DFT results

otherwise Cl-covered Si(001)-2×1, reaction SiHCl3(g) → SiCl3* + H* (dissociative adsorption) at the two atoms of one dimer (bare Si and bare Si), 2.36 nm² cell | HSE06-D3(BJ)//r2SCAN+rVV10 with a ωB97M-V cluster correction (remark: not checked against measurements) | adsorption energy before reaction (negative if bound) -0.75 eV | reaction energy (from the separated reactants to the product) -2.28 eV
alpha-AlF₃ (011̄2), 6-fold coordinated site, ligand transfer F* + CCl4 → Cl* + CFCl3, which hands Cl to a top Al atom (originally bonded to 6 F), 1.92 nm² cell | RPBE//r2SCAN+rVV10 (remark: not checked against measurements) | adsorption energy before reaction (negative if bound) 0.40 eV | reaction energy (from the separated reactants to the separated products) 0.20 eV | reaction energy (from the separated reactants to the adsorbed products, before desorption) 0.58 eV | desorption energy of the gaseous product -0.39 eV
bare GaN(10-10), reaction HfCl4 → HfCl3* + Cl* (dissociative adsorption), 0.99 nm² cell | RPBE//r2SCAN+rVV10 (remark: not checked against measurements) | adsorption energy before reaction (negative if bound) -1.77 eV | reaction energy (from the separated reactants to the product) -1.70 eV
hydroxylated MgO (111) surface carrying 13.1 bridging OH per square nanometre, reaction O-H* + HfCl4 → O-HfCl3* + HCl (first ligand exchange), 0.91 nm² cell | rev-vdW-DF2//r2SCAN+rVV10 (remark: not checked against measurements) | adsorption energy before reaction (negative if bound) -2.24 eV | reaction energy (from the separated reactants to the separated products) -1.87 eV | reaction energy (from the separated reactants to the adsorbed products, before desorption) -2.26 eV | desorption energy of the gaseous product 0.39 eV
α-cristobalite SiO2(101) with 4.9 single silanols per nm², etch step (*O)3SiCl + H2O(g) → (*O)3Si(OH) + HCl(g) (H2O replacing Cl), 1.63 nm² cell | HSE06-D3(BJ)//r2SCAN+rVV10 (remark: not checked against measurements) | adsorption energy before reaction (negative if bound) -0.73 eV | reaction energy (from the separated reactants to the separated products) -0.12 eV | reaction energy (from the separated reactants to the adsorbed products, before desorption) -0.57 eV | desorption energy of the gaseous product 0.44 eV
otherwise H-terminated Si(001)-(2×1), reaction GeH4(g) → GeH3* + H* (dissociative adsorption; GeH3 goes to the Ge atom and H to the Si atom) at the two atoms of one dimer (bare Si and bare Ge), 2.36 nm² cell | ωB97M-V//r2SCAN+rVV10 with a CCSD(T) cluster correction (remark: not checked against measurements) | adsorption energy before reaction (negative if bound) -0.35 eV | reaction energy (from the separated reactants to the product) -2.35 eV
otherwise hydrogen-terminated Ge(110) surface, reaction Si2H6(g) → SiH3* + SiH3* (dissociative adsorption) at two bonded surface atoms (bare Ge and bare Ge), 1.36 nm² cell | rev-vdW-DF2//r2SCAN+rVV10 (remark: not checked against measurements) | adsorption energy before reaction (negative if bound) -0.35 eV | reaction energy (from the separated reactants to the product) -1.57 eV
bare α-Al2O3(0001), etch step *Al + *OH + HF(g) → *Al-F + H2O(g) (HF turning OH into H2O; once the site has reacted with 1 HF), 1.37 nm² cell | RPBE//r2SCAN+rVV10 (remark: not checked against measurements) | adsorption energy before reaction (negative if bound) -0.38 eV | reaction energy (from the separated reactants to the separated products, at the best site found) -0.34 eV
monolayer MoS2, with one top S in 16 missing, etch step CCl4(g) → CCl3 (near the surface, with no covalent bond to it) + Cl (on 3 Mo) (CCl4 breaking its C-Cl bond), 1.40 nm² cell | HSE06-D3(BJ)//r2SCAN+rVV10 (remark: not checked against measurements) | adsorption energy before reaction (negative if bound) -0.58 eV
fluorinated β-Ga2O3(010), with 11.6 F per nm², ligand transfer F* + Al(C2H5)3 → C2H5* + AlF(C2H5)2, which hands C2H5 to a top Ga atom (originally bonded to 3 F and 2 O), 1.37 nm² cell | RPBE//r2SCAN+rVV10 (remark: not checked against measurements; a ligand has nearly transferred in the adsorbed state; the surface is metastable, as it has a lower form) | adsorption energy before reaction (negative if bound) -1.12 eV
clean Si(001)-2×1, reaction PH3(g) → PH2* + H* (dissociative adsorption; PH2 goes to the Si atom and H to the P atom) at the two atoms of one dimer (bare Si and bare P), 2.36 nm² cell | r2SCAN+rVV10 (remark: not checked against measurements; the adsorbed state is at another site) | adsorption energy before reaction (negative if bound) -1.21 eV
bare a-HfO₂, etch step HF(g) → F (on 1 Hf) + H (on 1 O) (HF splitting its H-F bond, starting over Hf and O), 1.19 nm² cell | HSE06-D3(BJ)//r2SCAN+rVV10 (remark: not checked against measurements; one patch of a glass that a learned potential made) | adsorption energy before reaction (negative if bound) -0.44 eV | reaction energy (from the separated reactants to the product) -2.36 eV
MgCl₂(101̄4), ligand transfer Cl* + Al(CH3)3 → CH3* + AlCl(CH3)2, which hands CH3 to a top Mg atom (originally bonded to 5 Cl), 1.56 nm² cell | RPBE//r2SCAN+rVV10 (remark: not checked against measurements) | adsorption energy before reaction (negative if bound) -0.04 eV | reaction energy (from the separated reactants to the separated products) 0.85 eV
AlN(0001) with every outermost Al singly capped (OH:H₂O = 3:1), etch step *Al + *OH + HF(g) → *Al-F + H2O(g) (HF turning OH into H2O), 1.00 nm² cell | r2SCAN+rVV10 (remark: not checked against measurements; other bonds change too; the polar slab has an unscreened field; the surface is metastable, as it has a lower form) | adsorption energy before reaction (negative if bound) -0.89 eV
bare InP(110) surface, reaction CBr4(g) → CBr3* + Br* (dissociative adsorption; CBr3 goes to the P atom and Br to the In atom) at two top atoms that surface each other across a trough (bare In and bare P), 1.47 nm² cell | HSE06-D3(BJ)//r2SCAN+rVV10 (remark: not checked against measurements) | adsorption energy before reaction (negative if bound) -0.86 eV | reaction energy (from the separated reactants to the product, at the best site found) -2.36 eV
ZnF₂(110), ligand transfer F* + AlCl(CH3)2 → CH3* + AlFCl(CH3), which hands CH3 to a top Zn atom (originally bonded to 5 F), 1.65 nm² cell | ωB97M-V//r2SCAN+rVV10 (remark: not checked against measurements) | adsorption energy before reaction (negative if bound) -2.13 eV | reaction energy (from the separated reactants to the separated products) 0.37 eV | reaction energy (from the separated reactants to the adsorbed products, before desorption) -2.08 eV | desorption energy of the gaseous product 2.45 eV | reaction energy (from the separated reactants to the separated products, in the surface's lowest form found) 0.16 eV
fluorinated m-ZrO₂(1̄11) with 18.0 F/nm², ligand transfer F* + SiCl4 → Cl* + SiFCl3, which hands Cl to a top Zr atom (originally bonded to 5 F and 3 O), 1.33 nm² cell | rev-vdW-DF2//r2SCAN+rVV10 (remark: not checked against measurements; the starting site has a lower form; the surface is metastable, as it has a lower form) | adsorption energy before reaction (negative if bound) -0.35 eV | reaction energy (from the separated reactants to the separated products) -0.08 eV | reaction energy (from the separated reactants to the adsorbed products, before desorption) 0.20 eV
GaF3(01-12) at its fivefold site, ligand transfer F* + Al(CH3)3 → CH3* + AlF(CH3)2, which hands CH3 to a top Ga atom (originally bonded to 5 F), 2.01 nm² cell | ωB97M-V//r2SCAN+rVV10 (remark: not checked against measurements; a ligand has nearly transferred in the adsorbed state) | adsorption energy before reaction (negative if bound) -2.47 eV
4H-polytype SiC(0001̄) otherwise covered by H, reaction SiH2Cl2(g) → SiH2Cl* + Cl* (dissociative adsorption) at two neighbouring top atoms (bare C and bare C), 0.98 nm² cell | rev-vdW-DF2//r2SCAN+rVV10 (remark: not checked against measurements; its electronic state is in doubt) | adsorption energy before reaction (negative if bound) -0.36 eV
otherwise H-covered Si(001)-2×1, with one As atom just under the site, reaction SiHCl3(g) → SiHCl2* + Cl* (dissociative adsorption) at the two atoms of one dimer (bare Si and bare Si), 2.36 nm² cell | r2SCAN+rVV10 (remark: not checked against measurements) | adsorption energy before reaction (negative if bound) -0.38 eV | reaction energy (from the separated reactants to the product) -1.58 eV
InF₃(011̄2), ligand transfer F* + Si(CH3)4 → CH3* + SiF(CH3)3, which hands CH3 to a top In atom (originally bonded to 6 F), 1.17 nm² cell | RPBE//r2SCAN+rVV10 (remark: not checked against measurements) | adsorption energy before reaction (negative if bound) 0.29 eV | reaction energy (from the separated reactants to the separated products) -0.17 eV | reaction energy (from the separated reactants to the adsorbed products, before desorption) -0.21 eV | desorption energy of the gaseous product 0.04 eV
GaAs(110), with one OH on each top Ga and one H on each top As, reaction O-H* + Hf(NMe2)4 → O-Hf(NMe2)3* + HNMe2 (first ligand exchange), 1.35 nm² cell | rev-vdW-DF2//r2SCAN+rVV10 (remark: not checked against measurements) | adsorption energy before reaction (negative if bound) -1.06 eV | reaction energy (from the separated reactants to the separated products) -1.22 eV | reaction energy (from the separated reactants to the adsorbed products, before desorption) -1.81 eV | desorption energy of the gaseous product 0.59 eV
clean Si0.25Ge0.75(001)-2×1, reaction PH3(g) → PH2* + H* (dissociative adsorption) at the two atoms of one dimer (bare Si and bare Si), 2.51 nm² cell | r2SCAN+rVV10 (remark: not checked against measurements; one random arrangement of the alloy) | adsorption energy before reaction (negative if bound) -1.29 eV | reaction energy (from the separated reactants to the product) -2.33 eV
hydroxylated anatase TiO₂(001) with 4.7 terminal OH/nm², reaction O-H* + Ti(OiPr)4 → O-Ti(OiPr)3* + iPrOH (first ligand exchange), 1.28 nm² cell | r2SCAN+rVV10 (remark: not checked against measurements) | adsorption energy before reaction (negative if bound) -1.58 eV | reaction energy (from the separated reactants to the separated products) -0.55 eV | reaction energy (from the separated reactants to the separated products, at the best site found) -1.26 eV | reaction energy (from the separated reactants to the adsorbed products, before desorption) -1.48 eV | desorption energy of the gaseous product 0.92 eV